DFT results

Within PBEsol, ordered Ga₀.₂Al₀.₈Sb₀.₆As₀.₄ in R3m, no. 160 is found to have a mean atomic volume of 26.6 Å^3/atom.

Within r²SCAN, NbTe in P-6m2 is found to have a D(E) averaged from about 0.4 eV below to about 0.4 eV above EF of 0.653 states/eV per atom.

Within HISS, LaSi2 in I41/amd (on the lattice of YSi2) is found to have a D(E) averaged from about 0.2 eV below to about 0.2 eV above EF of 0.267 states/eV per atom.

Within PBEsol, Sr2AgAuO4 in C2/m is found to have a Debye temperature ΘD from the average sound velocity of 286.8 K.

Within WC, NbRuIrCo in Pmmm, no. 47 (+1.6% equibiaxial strain in (001), other strain components zero) is found to have a D(E) averaged from about 0.2 eV below to about 0.2 eV above EF of 0.891 states/eV per atom and an average vF of 3.916 10⁵ m/s.

NbPtCu in P-6m2, no. 187 was studied in r²SCAN, where its phonon-limited basal-plane resistivity at 300 K equals 25.06 μΩ cm, its c-axis resistivity due to electron-phonon scattering at 300 K equals 23.78 μΩ cm, its λe-ph equals 0.784 and its electronic mean free path at T = 300 K equals 3.732 nm.

Within r²SCAN, Na2Mg2Si2O7 in P-31m is found to have an average electron effective mass of 0.44 mₑ.

Within r²SCAN-L, ordered Mg₀.₂₅Hg₀.₂₅Zn₀.₅S in R3m, no. 160 (remark: doubtful: it includes the strain energy of another functional's geometry) is found to have an E_f of -0.88 eV/atom.

CaZn₃SeTe₃ in R3m, no. 160 was studied in GW (G0W0@HSE06), where its computed minimum direct band gap equals 2.729 eV.

La₂CCl₂ in P-3m1, no. 164 was studied in LDA, where its computed minimum direct band gap equals 0.409 eV.

Within HSE06, In4N2PAs in Cm is found to have an E_f of 0.11 eV/atom.

half-Heusler TiPtGe was studied in PBEsol on HSE06 bands + SOC (remark: doubtful: the result may have an error that comes from the set-up or the analysis), where its Tr(μh)/3 at T = 300 K equals 86.80 cm²/Vs.

Zr₇In in Fm-3m, no. 225 was studied in PBEsol, where its Poisson's ratio (Voigt–Reuss–Hill average) equals 0.332, its aggregate compressional wave velocity VP equals 4.596 km/s, its polycrystalline transverse sound velocity equals 2.305 km/s and its Debye temperature ΘD from the average sound velocity equals 274.5 K.

Within HSE06, ordered LiTlS₀.₅Se₁.₅ in C2, no. 5 is found to have a calculated density of 5.459 g/cm³, an average nearest-neighbor distance ⟨dNN⟩ of 2.510 Å, a lattice parameter a of 13.24 Å, a lattice constant b of 5.988 Å, a cell length c of 5.916 Å and an interaxial angle β in the conventional cell of 116.2 degrees.

Within PBEsol, CoIrSb2Te2 in P21 is found to have a polycrystalline transverse sound velocity of 2.842 km/s and a Debye temperature ΘD from the average sound velocity of 341.0 K.

NaAgPbSnCl₆ in R3, no. 146 was studied in r²SCAN, where its mean atomic volume equals 28.2 Å^3/atom.